Computed values

HSEsol predicts that a H_i⁰ center in Ni6InSb (space group P-6m2) (24-atom cell) has a N(E) within ~0.4 eV of EF of 0.396 states/eV per atom.
PBEsol predicts that a V_Al⁰ center (next to 3 Al, 12 Co and 1 Ta) in ordered Ta0.5Nb0.5Co4Al (space group P3m1) (36-atom cell, from the pure elements) has a defect formation enthalpy ΔHf of 2.8 eV.
PBEsol predicts that the CdSn4Te5(100) surface (space group I4/m) (19.7 Å film) has a work function of 4.3 eV.
PBEsol predicts that a V_Ga⁰ center in HgGaAlS3Se (space group P1) (35-atom cell, from the pure elements) has a defect formation enthalpy ΔHf of 4.5 eV.